When ZrCo3Ge2Si2 in Pm is calculated with DFT-HSE06, the volume is 14 Å³/atom.

When rhombohedral Sr₂SeI₂ in R3̄m is calculated with PBEsol+D3(BJ), the lowest optical phonon at the zone centre (negative if imaginary) is 50.57 cm⁻¹, the mean electronic relative permittivity is 4.505, the long-wavelength refractive index (mean over directions) is 2.122 and the birefringence (extraordinary less ordinary index) is -0.022.

We ran HSE06@PBE on monoclinic Cd₆S₂Se₃Te in Pm (+1.6% uniaxial strain along [001]) and found that its calculated smallest direct gap is 1.011 eV.

We ran r2SCAN+rVV10 on orthorhombic CuCoSnSe₄ in Imma and found that its energy of formation is -0.4 eV/atom.

We ran DFT-PBEsol on CrIr2Ni in I-4m2 and found that its density is 16.30 g/cm³, its mean distance to the nearest neighbour is 2.575 Å, its lattice constant a is 3.642 Å, its lattice constant c is 7.606 Å and its mean distance from the Ir site to its 12 nearest neighbours is 2.614 Å.

We ran r2SCAN+D3(BJ) on Sc4P3S in Cmmm and found that its volume is 18 Å³/atom.

We ran PET-OMat-S (machine-learned potential) on orthorhombic Sr₃SnTe₄ in Pmm2 (-1% uniaxial strain along [001]) and found that its volume is 37 Å³/atom.

When CrRhPd6 in P4/mmm is calculated with PET-OMat-S (machine-learned potential) (remark: not the ground state), the shear modulus (Hill average) is 69.32 GPa, the Young's modulus (Hill average) is 171.9 GPa, the elastic constant C11 is 212.6 GPa, the elastic constant C12 is 34.47 GPa, the elastic constant C13 is 77.13 GPa and the elastic constant C33 is 191.9 GPa.